{"compound": "a-Si3N4 surface model with 4.3 NH2 sites and 4.3 NH sites per nm²", "system": "etch step (*N)2(*NH)Si(OH) + H2O(g) + H2O(g) → (*N)2Si(OH)2···*NH2 + H2O(g) (H2O adding across the Si-N back bond (to *NH), with a second H2O as the proton's relay), at the Si initially bonded to O (1.64 Å) and three N (1.71, 1.79 and 1.86 Å), 1.16 nm² cell", "method": "r²SCAN+rVV10", "remark": "not checked against measurements; one patch of a glass that a learned potential made; one site of one small amorphous model; the surface is metastable, as it has a lower form", "E_coads (both molecules before reaction, negative when bound) [eV]": -1.42}
{"compound": "α-cristobalite SiO2(101) with 4.9 NH2 per 100 Å²", "system": "etch step (*O)3Si(NH2) + HF(g) + HF(g) → (*O)3SiF + HF(g) + NH3(g) (HF replacing NH2, with a second HF as the proton's relay), simulation cell of 1.63 nm²", "method": "HSE06-D3(BJ)//r²SCAN+rVV10", "remark": "not checked against measurements; the surface is metastable, as it has a lower form", "E_coads (both molecules before reaction, negative when bound) [eV]": -1.40, "energy of the separated products relative to the separated reactants [eV]": -0.61, "ΔEr for the most favorable site identified (isolated reactants → isolated products) [eV]": -0.76, "energy of the adsorbed products relative to the separated reactants [eV]": -1.41, "E(both gaseous products desorbed) − E(both adsorbed) [eV]": 0.80}
{"compound": "slab of Si0.5Ge0.5(100) with OH and H bonded to the Si and Ge atoms of each dimer, respectively, on alternating sides of the row", "system": "etch step (*GeH)(*Si)2Si(OH) + H2O(g) + H2O(g) → (*GeH)(*Si)Si(OH)2 + *SiH + H2O(g) (H2O breaking the Si-Si back bond, with a second H2O as the proton's relay), central Si, starting bonds to O/Si/Si/Ge = 1.66/2.35/2.36/2.47 Å, dissociation of the 2.36 Å bond, 1.22 nm² per cell", "method": "HSE06-D3(BJ)//r²SCAN+rVV10", "remark": "not checked against measurements; one random arrangement of the alloy", "E_coads (both molecules before reaction, negative when bound) [eV]": -1.25, "energy of the separated products relative to the separated reactants [eV]": -0.43, "energy of the adsorbed products relative to the separated reactants [eV]": -1.05, "desorption energy E_des of the volatile product [eV]": 0.63}
{"compound": "Ge(111) surface with each topmost Ge atom bonded to one H atom", "system": "etch step (*Ge)SiH3 + HF(g) + H2O(g) → *GeH + H2O(g) + SiH3F(g) (HF breaking the last Si-Ge back bond, with H2O as the proton's relay), simulation cell of 1.25 nm²", "method": "rev-vdW-DF2//r²SCAN+rVV10", "remark": "not checked against measurements", "E_coads (both molecules before reaction, negative when bound) [eV]": -0.68, "energy of the separated products relative to the separated reactants [eV]": -0.73, "energy of the adsorbed products relative to the separated reactants [eV]": -1.13, "E(both gaseous products desorbed) − E(both adsorbed) [eV]": 0.40}
{"compound": "Si(110) surface with each topmost Si atom bonded to one H atom", "system": "etch step (*Si)(*SiH)SiF2 + HF(g) + HF(g) → (*Si)SiF3 + *SiH2 + HF(g) (HF breaking the Si-Si chain bond, with a second HF as the proton's relay; once the site has reacted with 1 HF), simulation cell of 1.25 nm²", "method": "HSE06-D3(BJ)//r²SCAN+rVV10", "remark": "not checked against measurements", "E_coads (both molecules before reaction, negative when bound) [eV]": -0.61, "ΔEr for the most favorable site identified (isolated reactants → isolated products) [eV]": -0.69}